Calculations on a film of crystalline Hf3ZrC4 on a-HfSiO4, interfacial oxygen 4.5 nm⁻² with r2SCAN with HSE06 band edges (remark: a learned potential made the glass; doubtful) yield a hole barrier of 4.873 eV.
With r2SCAN+rVV10, we obtain for Pmc21 AlInN2(100) [wurtzite (11-20)] on I4/mmm Sr2TiO4(001) a work of separation of 2.35 J/m², a shortest distance across of 1.94 Å and an interface dipole of 4.51 eV.
With HSE06 + SOC, we obtain for InAs0.75P0.25/In0.8125Ga0.1875As on InAs(001) an electron barrier from the first layer into the second of -0.096 eV, a hole barrier from the first layer into the second of -0.113 eV, a calculated first layer's gap of 0.471 eV and a calculated second layer's gap of 0.262 eV.
With hybrid DFT (HSE06), we obtain for O_P at the Au(001)/InP(001) interface (1.43×10¹⁴ cm⁻²) (remark: an idealized interface; the same calculation in r2SCAN failed its lab check on Si and Ge) an electron barrier of 0.25 eV and a hole barrier of 1.10 eV.
With r2SCAN+rVV10 with HSE06 band edges, we obtain for P2/c LuTaO4(11-1) on Fm-3m SrTe(100) a valence offset (film less substrate) of -3.38 eV and a conduction offset (film less substrate) of 0.13 eV.
With r2SCAN+rVV10 with dielectric-dependent hybrid r2SCAN band edges, we obtain for a film of cubic CdS(100) on InGaAs2(001) [zincblende (100)], coincidence cell 4 (remark: not checked against measurements) a valence offset (film less substrate) of -1.43 eV and a conduction offset (film less substrate) of 0.58 eV.
Calculations on P42/mnm SnO2(101) on Pnnm FeP2(001) with r2SCAN+rVV10 with HSE06 band edges yield a valence offset (film less substrate) of -3.09 eV and a conduction offset (film less substrate) of -1.86 eV.
With r2SCAN+rVV10 with HSE06 band edges, we obtain for P-3m1 Pr2O2S(0001) on R-3m RbLuO2(0001) (remark: 4f levels left out) a valence offset (film less substrate) of -2.90 eV and a conduction offset (film less substrate) of -4.20 eV.
Calculations on a film of AgAlS2(101) on CuInS2(101), coincidence cell 2 with hybrid DFT (HSE06) (remark: this method missed its lab check) yield a valence offset (film less substrate) of -1.02 eV and a conduction offset (film less substrate) of 0.98 eV.
Experiment gives Au on Ga2O3 (β) a Schottky barrier for electrons of 1.71 eV (single crystal, (010) face, 300 K, inhomogeneous barrier, internal photoemission). With r2SCAN+rVV10 with HSE06 band edges, we obtain for Au(001) on Ga2O3(010) (β-gallia structure) an electron barrier of 1.83 eV.
Calculations on CaMg2N2(0001) covered by CaTa4O11(11-20) with r2SCAN+rVV10 yield a work of separation of 2.10 J/m², a shortest distance across of 1.92 Å and an interface dipole of 2.89 eV.
Calculations on the Ge(110)/ZrIr2 interface with DFT (r2SCAN) yield an interface energy of 0.36 J/m².